Calculated properties

r²SCANh run on Ag16Zn8WSi7O32 (P1) finished: density = 6.12 g/cm^3, energy relative to competing phases = 61 meV atom⁻¹
r²SCAN run on Pb2SnO4 (Pbam) finished: density = 8.04 g/cm^3, energy relative to competing phases = -25 meV atom⁻¹, atomization energy per atom = 4.40 eV atom⁻¹
r²SCAN+rVV10 run on YAgSn (P63mc) finished: density = 7.45 g/cm^3, energy relative to competing phases = -79 meV atom⁻¹, atomization energy per atom = 4.35 eV atom⁻¹, density of states at the Fermi level = 0.13 per eV per atom
r²SCAN run on Zr3WN6 (Ia-3) finished: density = 7.20 g/cm^3, energy relative to competing phases = 26 meV atom⁻¹, atomization energy per atom = 6.76 eV atom⁻¹
r²SCAN+rVV10 run on FeIrBr6 (P-31c) finished: density = 5.70 g/cm^3, energy relative to competing phases = -5 meV atom⁻¹, atomization energy per atom = 3.19 eV atom⁻¹
r²SCAN run on Ti5N4 (C2/m) finished: density = 5.20 g/cm^3, atomization energy per atom = 6.53 eV atom⁻¹, density of states at the Fermi level = 0.50 per eV per atom
r²SCAN run on Fe5In3Ge2 (Cmcm) finished: density = 8.02 g/cm^3, energy relative to competing phases = 103 meV atom⁻¹, atomization energy per atom = 3.78 eV atom⁻¹, density of states at the Fermi level = 0.39 per eV per atom
r²SCAN+rVV10 run on GdHCl2 (P21/m) finished: density = 4.60 g/cm^3, energy relative to competing phases = 106 meV atom⁻¹, atomization energy per atom = 4.29 eV atom⁻¹
r²SCAN+rVV10 run on Ge3Sb2O9 (P63/m) finished: density = 4.88 g/cm^3, energy relative to competing phases = 54 meV atom⁻¹, atomization energy per atom = 4.79 eV atom⁻¹
r²SCAN+rVV10 run on Zr2O (P-31m) finished: density = 6.97 g/cm^3, atomization energy per atom = 6.97 eV atom⁻¹, density of states at the Fermi level = 0.335 per eV per atom
r²SCAN run on Ta6Ni7 (R-3m) finished: density = 14.02 g/cm^3, atomization energy per atom = 6.44 eV atom⁻¹, density of states at the Fermi level = 0.77 per eV per atom
HSEsol run on NaGe26Te27 (Fm-3m) finished: density = 6.38 g/cm^3, energy relative to competing phases = 35 meV atom⁻¹
r²SCAN run on ErPt2Si2 (P4/nmm) finished: density = 12.05 g/cm^3, energy relative to competing phases = -53 meV atom⁻¹, density of states at the Fermi level = 0.43 per eV per atom
r²SCAN run on cubic quadruple perovskite CdMn7O12 finished: density = 5.75 g/cm^3, energy relative to competing phases = 22 meV atom⁻¹, atomization energy per atom = 4.87 eV atom⁻¹, density of states at the Fermi level = 0.13 per eV per atom
r²SCAN+rVV10 run on Cs15NaTa8I48 (Cm) finished: density = 5.26 g/cm^3, energy relative to competing phases = 10 meV atom⁻¹, atomization energy per atom = 3.18 eV atom⁻¹
r²SCAN run on TiVN2 (P4/mmm) finished: density = 5.67 g/cm^3, energy relative to competing phases = 25 meV atom⁻¹, atomization energy per atom = 6.36 eV atom⁻¹, density of states at the Fermi level = 0.34 per eV per atom
r²SCAN run on Ba8La15TiO32 (C2/m) finished: density = 5.51 g/cm^3, energy relative to competing phases = 57 meV atom⁻¹, atomization energy per atom = 6.42 eV atom⁻¹
r²SCAN+U run on MnAs2O6 (P-31m) finished: density = 5.29 g/cm^3, energy relative to competing phases = -57 meV atom⁻¹
r²SCAN run on PdAlSn (F-43m) finished: density = 7.16 g/cm^3, energy relative to competing phases = 132 meV atom⁻¹, atomization energy per atom = 4.12 eV atom⁻¹, density of states at the Fermi level = 0.31 per eV per atom
r²SCANh run on Ag16ZnBe7Ge8S32 (I-4) finished: density = 4.50 g/cm^3, energy relative to competing phases = 1 meV atom⁻¹
r²SCANh run on Ag24VSb7S32 (Cm) finished: density = 4.89 g/cm^3, energy relative to competing phases = 2 meV atom⁻¹
r²SCAN run on anticotunnite Li2O finished: density = 2.19 g/cm^3, energy relative to competing phases = 89 meV atom⁻¹, atomization energy per atom = 3.89 eV atom⁻¹; vs observed: Li2O (CaF2 type, Fm-3m): density 2.013 g/cm³; Li2O (Fm-3m): cohesive energy 4.16 eV per atom
r²SCAN run on BaIrZn3 (Imma) finished: density = 7.76 g/cm^3, energy relative to competing phases = -88 meV atom⁻¹, atomization energy per atom = 3.12 eV atom⁻¹, density of states at the Fermi level = 0.37 per eV per atom
r²SCAN run on MgBe2Se3 (Cc) finished: density = 3.88 g/cm^3, energy relative to competing phases = 49 meV atom⁻¹, atomization energy per atom = 3.89 eV atom⁻¹